Calculated properties

| Compound | Symmetry | Method | VB1–VB2 splitting [eV] |
|---|---|---|---|
| AgC2N3 | Pnma | r2SCAN+rVV10 | 0.00 |
| trigonal MoTl2O4 | - | DFT (r2SCAN) | 0.44 |
| C14H18Ag2I4N2 | P-1, triclinic | r2SCAN+rVV10 | 0.04 |
| Zn(N3)2 | C2 | DFT (r2SCAN) | 0.17 |
| Rb2AsP2 | Fmmm, orthorhombic | r2SCAN+rVV10 | 0.92 |
| BiDy2K3Te6 | C2/m, monoclinic | r2SCAN+rVV10 | 0.00 |
| Zn3BeS4 | I-42m | DFT (r2SCAN) | 0.00 |
| RbB3O5 | P212121 | DFT (r2SCAN) | 0.00 |
| SnTl2K2Cl6 | C2/m, monoclinic | r2SCAN+rVV10 | 1.05 |
| ZnAg2O2 | P4_32_12, tetragonal | DFT (r2SCAN) | 0.18 |
| GaNa3P2 | Ibam, orthorhombic | DFT (r2SCAN) | 0.01 |
| AgLaSe2 | Cc, monoclinic | r2SCAN+rVV10 | 0.14 |
| Lu6Ba4O13 | Iba2, orthorhombic | DFT (r2SCAN) | 0.06 |
| TaLaO4 | C2/c, monoclinic | DFT (r2SCAN) | 0.17 |
| HfCs2Se3 | Cmcm, orthorhombic | r2SCAN+rVV10 | 0.07 |
| pyrargyrite Ag3SbS3 | R3c | r2SCAN+rVV10 | 1.21 |
| weberite-type AlZnAg2F7 | - | DFT (r2SCAN) | 0.00 |
| CaCuN | P42/mmc | DFT (r2SCAN) | 0.00 |
| C14H10F2O4S2 | P-1, triclinic | r2SCAN+rVV10 | 0.09 |
| NaBr11 | P-1, triclinic | r2SCAN+rVV10 | 0.05 |
| AlK3S3 | C2/m, monoclinic | r2SCAN+rVV10 | 0.04 |
| NaTl3In2Cl6 | C2/m | r2SCAN+rVV10 | 0.40 |
| In3SeBr7 | P3m1, trigonal | r2SCAN+rVV10 | 0.00 |
| SrCaO4 | C2, monoclinic | DFT (r2SCAN) | 0.29 |